Q: What does PBE give for a two-dimensional (2D) nanosheet of ZrSeTe?
A: The ΔE_f is -1.1 eV/atom.

Q: What does LDA give for tetragonal ordered PbS0.5Se0.5 in P4/nmm, tetragonal (remark: without LO-TO splitting)?
A: The highest phonon wavenumber at q = 0 (without LO–TO splitting) is 190 1/cm.

Task: estimate the GFN1-xTB (tight binding) result for trigonal ordered WS1.5Se0.5 in P-3m1, trigonal (ordered, space group P-3m1, 5% unlike pairs) (remark: doubtful: it relaxed to a cell whose proportions differ from the given one's by over 8%).
Answer: calculated band gap 1.2 eV

Task: estimate the PBE result for a two-dimensional (2D) nanosheet of ordered Hf0.5Zr0.5Se2 (biaxial strain ε_∥ = +3%).
Answer: VBM depth below vacuum 5.8 eV

Task: estimate the PBE result for NbMn2Al in Fm-3m.
Answer: density of states N(E) averaged over approximately E_F ± 0.2 eV 0.771 states/eV per atom, Fermi velocity averaged over the Fermi surface 2.249 10⁵ m/s, spin polarization around the Fermi energy -97.16 %, maximum local spin moment 1.202 Bohr magnetons, Drude plasma energy ħω_p averaged over directions 2.923 eV and ρ_0λ averaged over transport directions 14.47 10⁻¹⁶ Ω m²

Task: estimate the PBEsol result for a two-dimensional (2D) nanosheet of GaSbSe2Te (biaxial strain ε_∥ = +1.5%) (remark: doubtful).
Answer: VBM depth below vacuum 5.4 eV

Task: estimate the rev-vdW-DF2 result for tetragonal In3P2As in I-4m2, tetragonal.
Answer: G_Hill 27.11 GPa, Young's modulus E in the Hill approximation 70.07 GPa, single-crystal elastic constant C11 98.42 GPa, single-crystal elastic constant C12 26.19 GPa, single-crystal elastic constant C13 44.33 GPa and single-crystal elastic constant C33 79.64 GPa

Task: estimate the LDA result for hexagonal ordered InSe0.5S0.5 in P-6m2, hexagonal.
Answer: conduction-band effective mass 0.07 m0

Q: What does rev-vdW-DF2 give for monoclinic ordered SnS0.25Se0.25Te0.5 in Pm, monoclinic?
A: The ΔE_f is -0.4 eV/atom.

Q: What does MACE-MPA-0 (machine-learned potential) give for Sn2InN in P63/mmc?
A: The G_Hill is 11.94 GPa, the Young's modulus E in the Hill approximation is 32.97 GPa, the single-crystal elastic constant C11 is 70.93 GPa, the single-crystal elastic constant C12 is 45.01 GPa, the single-crystal elastic constant C13 is 28.07 GPa and the single-crystal elastic constant C33 is 71.99 GPa.

Task: estimate the LAK result for TaWMoRu in F-43m (+3% biaxial strain in the (001) plane).
Answer: density of states N(E) averaged over approximately E_F ± 0.2 eV 0.674 states/eV per atom and Fermi velocity averaged over the Fermi surface 3.982 10⁵ m/s

Task: estimate the PBEsol result for Zn2InAlO5 in P63/mmc (+2% biaxial strain in the (0001) plane, other dimensions held).
Answer: low-frequency dielectric constant 11